First-principles data

HSE06 gives ordered Hf0.5Zr2.5AuN (space group I4/mmm, tetragonal) a density of states within about 0.4 eV of the Fermi energy of 0.449 states/eV per atom, a Voigt–Reuss–Hill shear modulus of 95.76 GPa, a Hill Young's modulus EH of 242.9 GPa, a frequency of the highest optical mode at Γ in the computed cell of 587.9 cm-1, a ν (Hill average) of 0.269 and a longitudinal sound velocity vl (polycrystalline) of 5.468 km/s.

vdW-DF3-opt1 gives Zn4Pt2Rh (space group I4/mmm, tetragonal) a density of states within about 0.4 eV of the Fermi energy of 0.286 states/eV per atom.

AM05 gives HfZr4BN4 (space group Cm) a density of states within about 0.4 eV of the Fermi energy of 0.273 states/eV per atom.

PBEsol gives Pt_Ni in NiHf4Si (space group I422, tetragonal) (1 out of 4) (remark: doubtful: the average over energy may be far from the value at the Fermi level itself, and can even change the other way) a density of states within about 0.4 eV of the Fermi energy of 1.036 states/eV per atom.